Computed values

compound; symmetry; method; result
Sc3CNF2; P2/m; r2SCAN+rVV10; "mass density 3.78 g/cc; decomposition energy (negative if stable) 31 meV per atom; energy of cohesion 6.41 eV/atom"
PbHgBa; P63/mmc; PBEsol; "mass density 8.99 g/cc; density of states at the Fermi level 0.20 per eV per atom"